Computed values

Q: What does r2SCAN give for RbOH (Cmcm) (+4.5% shear strain between [010] and [001])?
A: The orientationally averaged effective hole mass (harmonic average) is 2.035 m₀, the strain-induced change in total energy is 0.570 meV/atom and the shear stress σ_s is 0.253 GPa.

Q: What does GLLB-SC give for Al₃InP₄ (P4̄3m, No. 215)?
A: The orientationally averaged effective hole mass (harmonic average) is 0.391 m₀.

Task: estimate the r2SCAN result for Ge₂SeTe (Pmn2₁, No. 31) (shear strain of +2.25% between the [001] and [010] directions).
Answer: orientationally averaged effective hole mass (harmonic average) 0.205 m₀

Task: estimate the r2SCAN result for NaAg₃I₄ (P4̄3m, No. 215).
Answer: orientationally averaged effective hole mass (harmonic average) 0.611 m₀

Q: What does r²SCAN+SOC give for InAl2AsSb2 (Cm)?
A: The orientationally averaged effective hole mass (harmonic average) is 0.149 m₀.

Q: What does r2SCAN give for Sr3ZrHfTiO9 (Amm2) (-0.75% biaxial strain in the (100) plane)?
A: The orientationally averaged effective hole mass (harmonic average) is 1.421 m₀, the strain-induced change in total energy is 1.891 meV/atom and the average of the two in-plane principal stresses (tension taken as positive) is -2.895 GPa.

Q: What does PBEsol give for GeHfO₄ (Cmmm, No. 65)?
A: The orientationally averaged effective hole mass (harmonic average) is 1.673 m₀.

Task: estimate the r²SCAN+rVV10 result for thorium titanate (ThTi₂O₆) (C2/c, No. 15) (+1% uniaxial deformation along [010]) (remark: doubtful).
Answer: orientationally averaged effective hole mass (harmonic average) 2.322 m₀

Task: estimate the PBE result for ScCu2AlO4 (P312).
Answer: orientationally averaged effective hole mass (harmonic average) 4.029 m₀

Q: What does PBEsol+D3(BJ) give for rutile zinc fluoride (+1.6% uniaxial deformation along [100]) (remark: doubtful)?
A: The orientationally averaged effective hole mass (harmonic average) is 3.033 m₀.

Q: What does PBE+D3(BJ) give for W3MoSe8 (P-6m2)?
A: The orientationally averaged effective hole mass (harmonic average) is 0.886 m₀.

Task: estimate the PBE result for Pb₃Cd₃Sb₂WO₁₄ (P321, No. 150).
Answer: orientationally averaged effective hole mass (harmonic average) 2.191 m₀